DFT results

AlFeLa2O6 (I4/m) was studied in PBEsol+DMFT (remark: not the ground state), where its largest lasting moment of a d shell in the paramagnet equals 4.678 μB and its largest instantaneous moment of a d shell equals 4.707 μB.